Simulation summary

r²SCAN gives a wurtz-stannite Cu₂HgSiSe₄(110) slab (HgSe termination above CuSe) an outer atoms move out from slab middle (Hg) of -0.59 Å and an outer atoms move out from slab middle (Se) of 0.04 Å.
r2SCAN+rVV10 predicts that the (011) surface of C7H6CuMo2N4O7 in P-1 (ending in O (out of OH2) over 2 H (out of OH2) and N) has an outer atoms move out from slab middle (O) of 0.15 Å.
r²SCAN predicts that a Rb₂RuO₄(010) slab in #62 (O termination above Rb₂RuO₂) has an outer atoms move out from slab middle (O) of -0.16 Å.
r2SCAN+rVV10 gives a Tl₄Ta₂S₁₁(010) slab in #2 (S termination above Tl (out of TlS), S, S, S (out of TlS), Ta and S) an outer atoms move out from slab middle (S) of -0.02 Å.
r²SCAN gives a Ca₂YIrO₆(010) slab in #14 (O termination above O and Ca) an outer atoms move out from slab middle (O) of -0.36 Å.
r²SCAN predicts that a Ca₆Cu₂Sn₇(100) slab in #12 (Ca termination above Sn) has an outer atoms move out from slab middle (Ca) of -0.41 Å.
r²SCAN predicts that the (001) surface of NdPS in Pnma (ending in S over S and Nd) has an outer atoms move out from slab middle (S) of 0.04 Å.
r²SCAN predicts that a RhBe(111) slab in #221 (half a plane of Rh termination above Be) has an outer atoms move out from slab middle (Rh) of -0.08 Å.
r²SCAN predicts that the (101) surface of Ti4VRh3 in I4/mmm (ending in half a plane of V over Ti) has an outer atoms move out from slab middle (V) of -0.30 Å.
r²SCAN predicts that a V₄GeC₂As(0001) slab in #187 (half a plane of As termination above V) has an outer atoms move out from slab middle (As) of 0.01 Å.
r²SCAN predicts that a DyPt₂Ge₂(100) slab in #129 (DyPt₂Ge₂ termination above DyPt₂Ge₂) has an outer atoms move out from slab middle (Dy) of -0.37 Å.
r2SCAN+U gives a rhombohedral FeF₃(101̄4) slab (F termination above FeF) an outer atoms move out from slab middle (F) of -0.12 Å.
r²SCAN predicts that the (100) surface of Cu2HfTe3 in C2/m (ending in Cu over Te) has an outer atoms move out from slab middle (Cu) of -0.39 Å.
r2SCAN+U predicts that a Mg₂Mo₃O₈(101̄0) slab in #186 (2 O termination above Mg₂O₂) has an outer atoms move out from slab middle (O) of -0.02 Å.
r2SCAN+U gives a KTl₂MoF₆(110) slab in #225 (2 F termination above KTl₂MoF₂) an outer atoms move out from slab middle (F) of -0.23 Å.
r²SCAN predicts that the (100) surface of Ti2NiP5 in Pnma (ending in P over P and TiNi) has an outer atoms move out from slab middle (P) of -0.74 Å.
r²SCAN predicts that a Sr₂Ga₂S₅(001) slab in #61 (Sr termination above S) has an outer atoms move out from slab middle (Sr) of -0.40 Å.
r2SCAN+rVV10 gives a Cd₄ZnSe₅(112̄0) slab in #160 (Cd₄ZnSe₅ termination above Cd₄ZnSe₅) an outer atoms move out from slab middle (Zn) of -0.81 Å.
r²SCAN predicts that a hexagonal WO₃(101̄0) slab in #191 (half a plane of WO termination above 2 O) has an outer atoms move out from slab middle (W) of -0.95 Å and an outer atoms move out from slab middle (O) of 0.73 Å.
r²SCAN predicts that a weberite-type Pr₃NbO₇(101) slab (half a plane of O termination above O and O) has an outer atoms move out from slab middle (O) of -0.14 Å.
r²SCAN gives a TiMoCu(100) slab in #129 (half a plane of TiMoCu termination above TiMoCu) an outer atoms move out from slab middle (Ti) of -0.16 Å, an outer atoms move out from slab middle (Mo) of -0.16 Å and an outer atoms move out from slab middle (Cu) of -0.09 Å.
r²SCAN gives a Mn₅GeB₂(101) slab in #140 (half a plane of Mn termination above Mn and B) an outer atoms move out from slab middle (Mn) of 0.26 Å.
r²SCAN gives the (111) surface of ZnAl2O4 spinel in Fd-3m (ending in half a plane of Al over Zn) an outer atoms move out from slab middle (Al) of -0.33 Å.
r²SCAN gives the (001) surface of LaPd4In2 in I4/mmm (ending in half a plane of In over LaPd4) an outer atoms move out from slab middle (In) of -0.05 Å.